Crystal & Symmetry & System & Theory & Remark & Result \\
\hline
Pb2CGe & R3m, No. 160 & (11-20) slab, t_film = 8.2 Å & DFT (PBEsol) & doubtful: the cells may differ in a second way, such as a distortion that only some of them made, so their differences needn't come from the stated change & electronic DOS in a window of about ±0.2 eV centered on the Fermi energy 0.398 states/eV per atom \\
ordered Cd0.5Zn0.5 & - & (11-20)-oriented film, thickness ~9 Å, Ag replacing the outermost Cd atoms & DFT (PBE) & doubtful & electronic DOS in a window of about ±0.2 eV centered on the Fermi energy 0.235 states/eV per atom \\
ordered Hf0.75Ti0.25Se2 & C2/m, No. 12 & ultrathin sheet, 2L & DFT-LDA & doubtful & electronic DOS in a window of about ±0.2 eV centered on the Fermi energy 0.121 states/eV per atom \\
NaPtInPb & F-43m & - & DFT (PBEsol) & - & electronic DOS in a window of about ±0.2 eV centered on the Fermi energy 0.340 states/eV per atom; mean carrier speed at the Fermi energy 8.687 10⁵ m/s \\
SnGe2 & C2/m, No. 12 & - & PBE+D3(BJ) & - & electronic DOS in a window of about ±0.2 eV centered on the Fermi energy 0.042 states/eV per atom \\
Al3CuAg & P3m1, No. 156 & - & PBE+D3(BJ) & - & electronic DOS in a window of about ±0.2 eV centered on the Fermi energy 0.291 states/eV per atom \\
NbTa2P3 & - & (10-10)-oriented film, ~10 Å thick ({11-20} of the parent hexagonal lattice), outermost Ta replaced by Zr & DFT (PBEsol) & - & electronic DOS in a window of about ±0.2 eV centered on the Fermi energy 0.698 states/eV per atom \\
NbS2 & P63mc & sheet, 3 layers & PBE+D3(BJ) & - & electronic DOS in a window of about ±0.2 eV centered on the Fermi energy 0.578 states/eV per atom \\
Ni2MnGa & I4/mmm & (100) surface, 3.7 Å film & DFT (PBE) & - & electronic DOS in a window of about ±0.2 eV centered on the Fermi energy 0.581 states/eV per atom; near-EF spin polarization -9.16 %; highest spin magnetic moment among all atomic sites 3.831 μB \\
Al3CuNiPt & P4mm, No. 99 & - & DFT (PBEsol) & - & electronic DOS in a window of about ±0.2 eV centered on the Fermi energy 0.297 states/eV per atom \\
Si3C & - & (11-20)-oriented film, ≈8-Å-thick layer & DFT-LDA & - & electronic DOS in a window of about ±0.2 eV centered on the Fermi energy 0.294 states/eV per atom \\
ZnPtCa2 & Amm2, No. 38 & (010) slab, t_film = 6.3 Å & DFT (PBEsol) & - & electronic DOS in a window of about ±0.2 eV centered on the Fermi energy 0.447 states/eV per atom \\
rock salt ZrN & Fm-3m, No. 225 & (001) slab, t_film = 6.8 Å & DFT (PBEsol) & - & electronic DOS in a window of about ±0.2 eV centered on the Fermi energy 0.307 states/eV per atom \\
NiMnP & Pnma, No. 62 & (010) slab, t_film = 3.4 Å & DFT (PBE) & - & electronic DOS in a window of about ±0.2 eV centered on the Fermi energy 0.711 states/eV per atom; near-EF spin polarization -13.99 %; highest spin magnetic moment among all atomic sites 3.268 μB \\
rutile VO2 & - & (001) slab, t_film = 5.6 Å & AM05 & - & electronic DOS in a window of about ±0.2 eV centered on the Fermi energy 0.511 states/eV per atom; near-EF spin polarization 87.28 %; highest spin magnetic moment among all atomic sites 0.801 μB \\
SnHfSe4 & P2/m, No. 10 & ultrathin sheet, layer count 1 & RPBE & doubtful: the average over energy may be far from the value at the Fermi level itself, and can even change the other way & electronic DOS in a window of about ±0.2 eV centered on the Fermi energy 0.196 states/eV per atom \\